{"formula": "amorphous In-Ga-Zn oxide (In:Ga:Zn = 3:2:1)", "case": "O atom (bonded to 4 In at 2.10 to 2.26 Å), defect-free, quenched sample 2", "xc": "r2SCAN with semicore states", "remark": "such values missed their lab check; a learned potential made the glass", "¹⁷O quadrupolar coupling constant C_Q [MHz]": 2.67}
{"formula": "RhAl(001)/PbTiO₃(001)/RhAl(001) capacitor (P4mm film, Rh-terminated electrodes) under short-circuit boundary conditions", "case": "ferroelectric thickness 17 cation layers, PbO terminal planes, CsCl-structure RhAl contacts strained to match the film, ideally abrupt interfaces, one domain", "xc": "RPBE on r2SCAN+rVV10 geometries", "remark": "the same calculation in HSE06 missed its lab check; the electrode is strained by up to 7.8%", "electron Schottky barrier height with polarization pointing away from the interface [eV]": 0.79, "n-type Schottky barrier with polarisation pointing towards the interface [eV]": 0.49, "Schottky barrier for holes ΦBp (P away from the contact) [eV]": 0.99, "hole Schottky barrier height with polarization pointing toward the interface [eV]": 1.29}
{"formula": "methylated amorphous SiO2 (a model of SiOCH), with 2.8 Si-CH3 and 1.4 OH per nm², carrying the product of O-H* + Ru(PhEt)(Et-chd) → O-Ru(PhEt)(Et-chd·H)*", "case": "reaction Ru(PhEt)(Et-chd·H)* + H2 → RuH(PhEt)* + Et-chd·H2, supercell area 1.45 nm², p_gas = 10 Pa", "xc": "transition-state theory on optB88-vdW//r2SCAN+rVV10", "remark": "not checked against measurements; a higher saddle may lie on the way; a lower path may exist; an unconfirmed saddle; its electronic state is in doubt; one patch of a glass that a learned potential made; the slab may have a lower form; with estimated vibrations", "log10 of the first-order rate constant for reaction of the adsorbed species, in s⁻¹, at 250 °C": -2.9}
{"formula": "reaction of H₂O with SiH₃Cl in water to give HCl and SiH₃(OH)", "case": "undissociated solutes at 1 mol L⁻¹ in pure water, no explicit solvent molecules", "xc": "ωB97M-V/C-PCM//B3LYP-D4", "remark": "checked against only a few measurements", "ΔrG(25 °C) [kJ/mol]": -0.5}
{"formula": "ZnInGaO₄", "sg": "R3m", "case": "scandium dopant on a zinc site (Sc_Zn)", "xc": "HSE06", "remark": "a further charge may be stable; this method missed its lab check", "most positive stable charge [e]": 1, "lowest thermodynamically stable charge state [e]": 0.00}
{"formula": "rutile TiO2", "case": "(101) film strained 50% of the way to the lattice of RhO2, space group P21/c, the ideal rutile cell's axes, single domain at 0 K and fixed strain", "xc": "PBEsol", "remark": "the same calculation in r2SCAN+rVV10 missed its lab check; undoped rutile TiO2 comes out much too soft", "secant permittivity along the film normal between ±1 MV/cm": 334, "change in out-of-plane polarization from 0 to 1 MV/cm [μC cm⁻²]": 29.46, "out-of-plane energy storage density at 1 MV/cm [J/cm³]": 10.40}
{"formula": "free-standing Hf₀.₅Zr₀.₅O₂ slab (parent phase: polar orthorhombic Pca21, orientation: (011), cation layers: 5)", "case": "P ∥ c, alternating Hf/Zr planes, unpassivated", "xc": "HSE06 on r2SCAN+rVV10 geometries", "remark": "not checked against measurements; it may have no barrier to the lower form; only metastable", "vacuum-level shift on going from the negatively to the positively polarised face [eV]": -1.54}
{"formula": "fcc Au Σ13(431)[1̄11] STGB", "xc": "RPBE", "remark": "not checked against measurements; may depend on the cell's size", "work of separation per unit area [J/m^2]": 0.98}
{"formula": "chlorine impurity at the CSL Σ7 (213̄0)[0001] symmetric tilt boundary in close-packed hexagonal ruthenium", "case": "solute concentration at the boundary of 1 atom/0.61 nm²", "xc": "r2SCAN", "remark": "not checked against measurements; the host has moments that may be an artifact", "surface segregation energy from a substitutional site in bulk Ru, solute left at its as-cleaved site (negative if bound) [eV]": -6.60}
{"formula": "silicon (100)-(2×1) surface in which every dimer carries one OH group and one hydrogen atom (OH always on the same side of the row)", "case": "reaction aniline → NHPh* + H* (by N-H scission, opening one of the surface's Si-Si bonds), cell footprint 1.18 nm²", "xc": "r2SCAN+rVV10", "remark": "not checked against measurements", "ΔE_rxn (separated reactants → adsorbed products, surface annealed) [eV]": -0.87}
{"formula": "gaseous isopropoxodimethylindium (InMe2(OiPr))", "case": "C atom (bonded to H, O and 2 C), isolated, in vacuum", "xc": "RPBE ΔSCF on r2SCAN+rVV10 geometries", "remark": "its lab check passed, but lacked some of these elements", "C 1s core-electron binding energy (CEBE) relative to vacuum after calibration to a single measured line [eV]": 291.24, "C 1s chemical shift referenced to the carbon atom bonded to 4 H in the free CH₄ molecule [eV]": 0.40}
{"formula": "zinc blende AlN with La on 25% of the cation sites", "case": "stress-free, one quasi-random Al36La12N48 cell", "xc": "PBEsol", "remark": "not checked against measurements", "relative energy (wurtzite phase = 0) [meV per formula unit]": 146.5}